| compound | symmetry | theory | vibrational free energy at 50 K [meV/atom] | vibrational free energy at 100 K [meV/atom] | vibrational free energy at 200 K [meV/atom] | vibrational free energy at 298 K [meV/atom] | vibrational free energy at 600 K [meV/atom] | vibrational free energy at 1000 K [meV/atom] |
|---|---|---|---|---|---|---|---|---|
| monoclinic Ba2GdCl7 | #14 | r2SCAN+rVV10 | 25 | 19 | -5 | -40 | -191 | -451 |